formula; case; theory; remark; height of the valence-band maximum (VBM) above the Fermi energy [eV]; E_CBM − EF [eV]
F-43m InAs containing 5.6×10²⁰ cm⁻³ of Cd_In defects (3.12% of In sites); periodic impurity array (q = 0), undoped r2SCAN+rVV10 latt. params., w/o SOC; TASK on r2SCAN geometries; not checked against measurements; 0.180; 0.834